DFT results

formula	case	functional	remark	result
a-SiO2 surface, OH coverage 4.1 nm⁻²	reaction O-H* + O-AlMe2* → (O)2AlMe* + CH4 (later ligand exchange; following O-H* + AlMe3 → O-AlMe2* + CH4; the grafted Al is bonded to one O and one OH of the surface), surface supercell of 1.45 nm²	r²SCAN+rVV10	this method missed its lab check on barriers; a higher saddle may lie on the way; one patch of a glass that a learned potential made	activation energy 0.57 eV; backward barrier from the adsorbed products 1.59 eV
Si(100)(2×1)-Cl, one Cl atop each dimer atom	etch step (*Si)2(*SiCl)Si• + C2F6(g) → (*Si)2(*SiCl)SiF + CF3(CF2)(g) (the dangling bond taking F from C2F6), cell area 1.18 nm²	HSE06-D3(BJ)//r²SCAN+rVV10	this method missed its lab check on barriers; semilocal DFT tends to lower or remove radicals' barriers	activation energy from the adsorbed state 1.28 eV; TS energy relative to separated reactants 1.09 eV; backward barrier from the adsorbed product state 1.59 eV; max_(i<j) (Ej − Ei) along the reaction path, including desorption 1.28 eV